First-principles data

Calculations on a neutral Sm vacancy in Na3SmBr6 in R3 with r2SCAN+rVV10 (remark: 4f moments left out) yield a change of the net moment by a vacancy of 1 μB.